Calculated properties

Cs2Pb2Te2Se in C2/m
functional: r²SCAN+rVV10
distance to the next valence band: 0.94 eV

K2BaThTe4 in P2/m
functional: r²SCAN+rVV10
distance to the next valence band: 0.10 eV